Calculated properties

| Formula | Symmetry | Case | Method | Relaxation volume V_rel calculated with a supercell of 135 lattice sites [Å^3] |
|---|---|---|---|---|
| trigonal Al₃Cu₂ | P-3m1 | Vac_Al center, Wyckoff multiplicity 1, site symmetry -3m. | r²SCAN | -6.3 |